Computed values

Task: estimate the PBEsol ΔSCF on r2SCAN+rVV10 geometries result for a W atom (bonded to 6 Cl, and to O of the surface) of intact adsorbed WCl6 on hydroxylated monoclinic HfO2(-111), with 2.3 terminal OH and 2.3 bridging OH per nm² (coverage 0.76 per nm²) (remark: its lab check passed, but had no case like this; its calibration, in a metal, may not carry over; at best metastable, as a reacted form is lower; a bond of the surface opens; less sure, as electrons probably drifted into a level that the hole pulls down; less sure for a transition metal in a compound).
Answer: W 4f7/2 binding energy (referenced to the vacuum level of the adsorbate-free surface, calibrated to one measured line) 40.54 eV

Q: What does PBEsol ΔSCF on r2SCAN+rVV10 geometries give for a surface W atom (bonded to 2 O and 10 W, and to S of the adsorbate; 1.1 Å below the adsorbate-free surface's top heavy atom) beside reacted EtSH (split into C2H5S (on W) and H (on W)) on (110) surface of tungsten with a 2×1 superstructure of oxygen in threefold hollows at half-monolayer coverage (coverage 0.88 per nm²) (remark: its lab check passed, but had no case like this; other products may be lower)?
A: The BE(W 4f7/2) relative to the Fermi edge with single-line experimental calibration is 31.83 eV and the W 4f7/2 CLS relative to the substrate component is 0.44 eV.

Task: estimate the HSE06 ΔSCF on r2SCAN+rVV10 geometries result for a W atom (in C5O5W; bonded to 5 C, and to O of the surface) of the adsorbed product of the step W(CO)6 → W(CO)5* + CO on hydroxylated (0001) surface of α-Al$_{2}$O$_{3}$ with a bridging OH density of 15.3 nm⁻² (coverage 0.73 per nm²) (remark: its lab check passed, but had no case like this; its calibration, in a metal, may not carry over; the product may have lower forms; less sure for a transition metal in a compound).
Answer: W 4f7/2 binding energy (referenced to the vacuum level of the adsorbate-free surface, calibrated to one measured line) 35.88 eV

Task: estimate the r2SCAN ΔSCF on r2SCAN+rVV10 geometries result for a W atom (bonded to 5 Cl, and to 4 Co of the surface) of intact adsorbed WCl5 on clean Co(0001) surface (coverage 1.19 per nm²) (remark: its lab check passed, but had no case like this; its calibration, in a metal, may not carry over; about the mean of a spin-split line; may include a change of magnetic state; less sure for a transition metal in a compound).
Answer: BE(W 4f7/2) relative to the Fermi edge with single-line experimental calibration 32.01 eV

Q: What does r2SCAN ΔSCF on r2SCAN+rVV10 geometries give for a W atom (in Cl4W; bonded to 4 Cl, and to 4 Cu of the surface) of the adsorbed product of the step WCl5 → WCl4* + Cl* on bare Cu(111) (coverage 1.14 per nm²) (remark: its lab check passed, but had no case like this; may be in another magnetic state; its calibration, in a metal, may not carry over; the product may have lower forms; less sure for a transition metal in a compound)?
A: The BE(W 4f7/2) relative to the Fermi edge with single-line experimental calibration is 31.39 eV.

Task: estimate the PBEsol ΔSCF on r2SCAN+rVV10 geometries result for a W atom (in Cl3HSW; bonded to 3 Cl and S, and to O of the surface) of the adsorbed product of the step O-WCl4* + H2S → O-WCl3(SH)* + HCl (earlier: WCl5 binds at O-H and loses Cl as HCl) on α-cristobalite SiO$_{2}$(101) slab with single (Q3) silanols at a coverage of 4.9 nm⁻² (coverage 0.61 per nm²) (remark: its lab check passed, but had no case like this; its calibration, in a metal, may not carry over; the product may have lower forms; about the mean of a spin-split line; less sure for a transition metal in a compound).
Answer: W 4f7/2 binding energy (referenced to the vacuum level of the adsorbate-free surface, calibrated to one measured line) 40.69 eV

Q: What does PBEsol ΔSCF on r2SCAN+rVV10 geometries give for a W atom (in C4O4W; bonded to 4 C, and to 4 Pt of the surface) of the adsorbed product of the step W(CO)5* → W(CO)4* + CO* (earlier: W(CO)6 dissociates at its bond to CO) on clean Pt(111) surface (coverage 0.94 per nm²) (remark: its lab check passed, but had no case like this; the program warned about the relaxation's electronic state; its calibration, in a metal, may not carry over; the product may have lower forms; less sure for a transition metal in a compound)?
A: The BE(W 4f7/2) relative to the Fermi edge with single-line experimental calibration is 31.01 eV.

Q: What does r2SCAN ΔSCF on r2SCAN+rVV10 geometries give for a W atom (in F4W; bonded to 4 F, and to 2 O of the surface) of the adsorbed product of the step O-H* + O-WF5* → (O)2WF4* + HF (earlier: WF6 binds at O-H and loses F as HF) on OH-terminated amorphous InGaZnO$_{4}$ (6.9 OH nm⁻²) (coverage 0.86 per nm²) (remark: its lab check passed, but had no case like this; one small patch, and a learned potential made the glass; the surface is metastable, as it has a lower form; its calibration, in a metal, may not carry over; the product may have lower forms; less sure, as electrons probably drifted into a level that the hole pulls down; functionals disagree widely; less sure for a transition metal in a compound)?
A: The W 4f7/2 binding energy (referenced to the vacuum level of the adsorbate-free surface, calibrated to one measured line) is 41.73 eV.

Q: What does r2SCAN ΔSCF on r2SCAN+rVV10 geometries give for a W atom (in F3W; bonded to 3 F, and to 3 N of the surface) of the adsorbed product of the step WF5* → WF4* + F* (earlier: WF6 dissociates at its bond to F) on β-Si$_{3}$N$_{4}$ (0001) surface without adsorbates (coverage 0.67 per nm²) (remark: its lab check passed, but had no case like this; the surface is metastable, as it has a lower form; its calibration, in a metal, may not carry over; the product may have lower forms; less sure, as electrons probably drifted into a level that the hole pulls down; less sure for a transition metal in a compound)?
A: The W 4f7/2 binding energy (referenced to the vacuum level of the adsorbate-free surface, calibrated to one measured line) is 40.86 eV.

Q: What does PBEsol ΔSCF on r2SCAN+rVV10 geometries give for a W atom (bonded to 4 N, and to Ni of the surface) of intact adsorbed W(NtBu)2(NMe2)2 on clean NiSi(010) (Pnma setting, b the shortest axis) (coverage 0.44 per nm²) (remark: its lab check passed, but had no case like this; the thin slab distorts; the surface is metastable, as it has a lower form; partly dissociated, with a bond stretched by over 18%; its calibration, in a metal, may not carry over; less sure for a transition metal in a compound)?
A: The BE(W 4f7/2) relative to the Fermi edge with single-line experimental calibration is 32.39 eV.